Computed values

Formula & Case & Functional & Remark & Effective coordination number in cation layer 1, counted from the surface with the higher vacuum level & Effective coordination number in cation layer 2, counted from the surface with the higher vacuum level & Effective coordination number in cation layer 3, counted from the surface with the higher vacuum level & Effective coordination number in cation layer 4, counted from the surface with the higher vacuum level & Effective coordination number in cation layer 5, counted from the surface with the higher vacuum level & Effective coordination number in cation layer 6, counted from the surface with the higher vacuum level \\
\hline
M-phase (P21/c) Hf$_{0.5}$Zr$_{0.5}$O$_{2}$ (011) film with 8 layers of metal ions and vacuum on both sides & clean slab, biaxial strain ε = -3%, Hf planes alternating with Zr planes & r2SCAN+rVV10 & not checked against measurements & 5.1 & 6.1 & 6.7 & 6.7 & 6.7 & 6.7 \\